Calculated properties

Compound & System & Theory & Result \\
\hline
clean Ge(111)-2×2 adatom surface & reaction GaCl3(g) → GaCl2* + Cl* (dissociative adsorption; GaCl2 goes to the Ge rest atom and Cl to the Ge adatom) at an adatom and the nearest rest atom (bare Ge and bare Ge), 1.66 nm² surface cell & r²SCAN+rVV10 & R(Ga-Ge) in the transition-state geometry, new bond 2.41 Å; R(Cl-Ge) in the transition-state geometry, new bond 2.23 Å; transition-state interatomic distance of the Ga–Cl bond broken in the reaction 3.55 Å; lower-bound estimate of the transition structure's imaginary frequency 43 cm⁻¹ \\
H/Si(001)-(2×1) surface & reaction GaCH3(g) + H* → GaH(CH3)* (insertion in a surface bond) at a surface Ge atom next to Ge, 2.36 nm² supercell & r²SCAN+rVV10 & saddle-point distance R(Ga···Ge) of the bond formed in the reaction 2.88 Å; saddle-point distance R(Ga···H) of the bond formed in the reaction 1.64 Å; saddle-point distance R(Ge···H) of the bond broken in the reaction 1.92 Å; lower bound on the imaginary barrier frequency ω‡ 424 cm⁻¹ \\